Be4HgPo4Te (I-4) / DFT (r2SCAN) / average volume per atom: 26.9 Å3/atom
orthorhombic As2RbSi6TaTi3 (Amm2) / DFT (r2SCAN) / ΔEf: -0.57 eV per atom
SrTiV2O8 (C2/c), no spin / DFT (r2SCAN) / ΔEf: -2.98 eV per atom
tetragonal Ag2SiTe4Zn (I-4) / hybrid DFT (HSE06) / calculated bandgap energy: 1.56 eV
orthorhombic InO4V (Cmcm) / DFT (r2SCAN) / self-trapping energy of the electron polaron: 0.49 eV / self-trapped electron level depth: 1.40 eV
monoclinic C4Hf3U (C2/m) / DFT (r2SCAN) / average volume per atom: 13.3 Å3/atom
Mn4GaAl5 (C2/m) / DFT (r2SCAN) / magnetic moment per atom: 1.15 Bohr magnetons per atom
monoclinic B8Ga2Ti7Tl2 (Pm), spin-paired calculation / DFT (r2SCAN) / ΔEf: -0.76 eV per atom